Simulation summary

compound	symmetry	case	theory	remark	result
rhombohedral ZnInGaO4	R3m	scandium incorporated on the gallium sublattice, ordered host, 1×10²⁰ defects per cm³ in charge state 0	r²SCAN + T-matrix and Boltzmann transport	this method missed its lab check; the real, disordered material conducts heat much less well	mean phonon-defect scattering rate from the mass change alone (1.5 THz) 0.066 ns⁻¹
AlN	-	zirconium incorporated on the aluminum sublattice, defect charge -1, spin moment 2 μ_B, concentration 1·10²⁰ cm⁻³, neglecting scattering by free electrons and holes	r²SCAN + T-matrix and Boltzmann transport	this method missed its lab check on dopants that give free carriers; leaves out scattering by the defect's spin or reorientation	mean phonon-defect scattering rate from the mass change alone (2 THz) 0.81 ns⁻¹; mean phonon-defect scattering rate from the mass change alone (3 THz) 6.0 ns⁻¹; mean phonon-defect scattering rate from the mass change alone (4 THz) 38 ns⁻¹; mean phonon-defect scattering rate from the mass change alone (6 THz) 200 ns⁻¹; mean phonon-defect scattering rate from the mass change alone (8 THz) 60 ns⁻¹; mean phonon-defect scattering rate from the mass change alone (12 THz) 63 ns⁻¹
rutile SnO2	P42/mnm	Se on O's site, neutral, Se relaxed off the site, 1e20 defects/cm³	PBEsol (partly with r²SCAN force constants) + T-matrix and Boltzmann transport	the same calculation in r2SCAN missed its lab check	mean phonon-defect scattering rate from the mass change alone (1.5 THz) 0.32 ns⁻¹; mean phonon-defect scattering rate from the mass change alone (2 THz) 1.4 ns⁻¹; mean phonon-defect scattering rate from the mass change alone (3 THz) 18 ns⁻¹; mean phonon-defect scattering rate from the mass change alone (4 THz) 16 ns⁻¹; mean phonon-defect scattering rate from the mass change alone (6 THz) 14 ns⁻¹; mean phonon-defect scattering rate from the mass change alone (8 THz) 35 ns⁻¹
zinc-blende BP	-	hydrogen incorporated on the phosphorus sublattice, q = -1, spin 1/2, with off-center relaxation of H, defects at 1×10²⁶ m⁻³, phonon-electron scattering omitted	HSE06 (partly with r²SCAN force constants) + T-matrix and Boltzmann transport	the same calculation in r2SCAN missed its lab check on dopants that give free carriers; leaves out scattering by the defect's spin or reorientation; from a small supercell, whose images affect the defect strongly	mean phonon-defect scattering rate from the mass change alone (1.5 THz) 0.030 ns⁻¹; mean phonon-defect scattering rate from the mass change alone (2 THz) 0.093 ns⁻¹; mean phonon-defect scattering rate from the mass change alone (3 THz) 0.45 ns⁻¹; mean phonon-defect scattering rate from the mass change alone (4 THz) 1.4 ns⁻¹; mean phonon-defect scattering rate from the mass change alone (6 THz) 6.6 ns⁻¹; mean phonon-defect scattering rate from the mass change alone (8 THz) 26 ns⁻¹
MgO	-	vanadium incorporated on the magnesium sublattice, defect charge +1, spin moment 2 μ_B, concentration 1·10²⁰ cm⁻³, neglecting scattering by free electrons and holes	r²SCAN + T-matrix and Boltzmann transport	this method missed its lab check on dopants that give free carriers; leaves out scattering by the defect's spin or reorientation	mean phonon-defect scattering rate from the mass change alone (2 THz) 0.12 ns⁻¹; mean phonon-defect scattering rate from the mass change alone (3 THz) 0.80 ns⁻¹; mean phonon-defect scattering rate from the mass change alone (4 THz) 3.8 ns⁻¹; mean phonon-defect scattering rate from the mass change alone (6 THz) 77 ns⁻¹; mean phonon-defect scattering rate from the mass change alone (8 THz) 47 ns⁻¹; mean phonon-defect scattering rate from the mass change alone (12 THz) 16 ns⁻¹
cubic BAs	F-43m	Cl on As's site, charge +2, no free-carrier scattering, 1e20 defects/cm³	r²SCAN + T-matrix and Boltzmann transport	this method missed its lab check on dopants that give free carriers; rough, as an atom is too loosely held to be harmonic	mean phonon-defect scattering rate from the mass change alone (1.5 THz) 0.060 ns⁻¹; mean phonon-defect scattering rate from the mass change alone (2 THz) 0.19 ns⁻¹; mean phonon-defect scattering rate from the mass change alone (3 THz) 1.0 ns⁻¹; mean phonon-defect scattering rate from the mass change alone (4 THz) 3.9 ns⁻¹; mean phonon-defect scattering rate from the mass change alone (6 THz) 29 ns⁻¹; mean phonon-defect scattering rate from the mass change alone (8 THz) 46 ns⁻¹
3C-SiC	F-43m	Re on Si's site, charge +1, 2 unpaired electrons, no free-carrier scattering, 1e20 defects/cm³	r²SCAN + T-matrix and Boltzmann transport	this method missed its lab check on dopants that give free carriers; leaves out scattering by the defect's spin or reorientation	mean phonon-defect scattering rate from the mass change alone (2 THz) 3.3 ns⁻¹; mean phonon-defect scattering rate from the mass change alone (3 THz) 41 ns⁻¹; mean phonon-defect scattering rate from the mass change alone (4 THz) 650 ns⁻¹; mean phonon-defect scattering rate from the mass change alone (6 THz) 140 ns⁻¹; mean phonon-defect scattering rate from the mass change alone (8 THz) 65 ns⁻¹; mean phonon-defect scattering rate from the mass change alone (12 THz) 63 ns⁻¹